DFT results

WMo3Te8 (Pm) / LDA+SOC / electronic DOS in a window of about ±0.4 eV centered on the Fermi energy: 0.354 states/eV per atom
ZnCuCo4S8 (F-43m) / DFT-PBE / mean atomic volume: 15.6 Å³/atom